{"compound": "hexagonal AcPtBi", "space_group": "P6_3mc, no. 186", "method": "r2SCAN meta-GGA", "magnetic moment per atom [μB per atom]": 0.00}
{"compound": "tetragonal Li4Au2InSn", "space_group": "I-42d, no. 122", "method": "r2SCAN meta-GGA", "magnetic moment per atom [μB per atom]": 0.00}
{"compound": "KNaBi2", "space_group": "P21/c", "method": "r2SCAN+rVV10", "magnetic moment per atom [μB per atom]": 0.00}
{"compound": "cubic Y3Ni2Rh2Pb13", "space_group": "P4_232, no. 208", "method": "r2SCAN meta-GGA", "magnetic moment per atom [μB per atom]": 0.00}
{"compound": "Cs2Hg5Cd", "space_group": "Cmcm", "method": "r2SCAN+rVV10", "magnetic moment per atom [μB per atom]": 0.00}
{"compound": "orthorhombic NaCuHfSe3", "space_group": "Cmcm, no. 63", "method": "r2SCAN meta-GGA", "magnetic moment per atom [μB per atom]": 0.00}
{"compound": "MgGeAs2", "space_group": "I-42d", "method": "r2SCAN+rVV10", "magnetic moment per atom [μB per atom]": 0.00}
{"compound": "orthorhombic K2SnO3", "space_group": "Pnma, no. 62", "method": "r2SCAN meta-GGA", "magnetic moment per atom [μB per atom]": 0.00}
{"compound": "monoclinic WSb2O7", "space_group": "Pc, no. 7", "method": "r2SCAN meta-GGA", "magnetic moment per atom [μB per atom]": 0.00}
{"compound": "orthorhombic ZrNiB2", "space_group": "Pnma, no. 62", "method": "r2SCAN meta-GGA", "magnetic moment per atom [μB per atom]": 0.00}
{"compound": "NaYS2", "space_group": "Fd-3m", "method": "r2SCAN meta-GGA", "magnetic moment per atom [μB per atom]": 0.00}
{"compound": "tetragonal Li2MgSiTe4", "space_group": "I-42m, no. 121", "method": "r2SCAN+rVV10", "magnetic moment per atom [μB per atom]": 0.00}
{"compound": "chalcopyrite ZnSiSb2", "method": "r2SCAN meta-GGA", "magnetic moment per atom [μB per atom]": 0.00}
{"compound": "orthorhombic LaZn4Ga", "space_group": "Cmmm, no. 65", "method": "r2SCAN meta-GGA", "magnetic moment per atom [μB per atom]": 0.00}
{"compound": "malayaite (CaSnSiO5)", "method": "r2SCAN+rVV10", "magnetic moment per atom [μB per atom]": 0.00}
{"compound": "tetragonal MgGa3", "space_group": "I4/mmm, no. 139", "method": "r2SCAN meta-GGA", "magnetic moment per atom [μB per atom]": 0.00}
{"compound": "triclinic Y5RuGa", "space_group": "P-1, no. 2", "method": "r2SCAN meta-GGA", "magnetic moment per atom [μB per atom]": 0.00}
{"compound": "orthorhombic NaCa2AgSb2", "space_group": "Pmn2_1, no. 31", "method": "HSE06 hybrid DFT", "magnetic moment per atom [μB per atom]": 0.00}
{"compound": "cubic Au3NbSe4", "space_group": "P-43m, no. 215", "method": "r2SCAN+rVV10", "magnetic moment per atom [μB per atom]": 0.00}
{"compound": "La3SnN", "space_group": "Pm-3m", "method": "r2SCAN+rVV10", "magnetic moment per atom [μB per atom]": 0.00}
{"compound": "tetragonal LiBaP", "space_group": "P4/nmm, no. 129", "method": "r2SCAN meta-GGA", "magnetic moment per atom [μB per atom]": 0.00}
{"compound": "orthorhombic CsTaB2O6", "space_group": "Pmn2_1, no. 31", "method": "r2SCAN+rVV10", "magnetic moment per atom [μB per atom]": 0.00}
{"compound": "hexagonal LaSeF", "space_group": "P6_3/mmc, no. 194", "method": "r2SCAN+rVV10", "magnetic moment per atom [μB per atom]": 0.00}
{"compound": "trigonal Na2Al2O(BO3)2", "space_group": "P312, no. 149", "method": "r2SCAN meta-GGA", "magnetic moment per atom [μB per atom]": 0.00}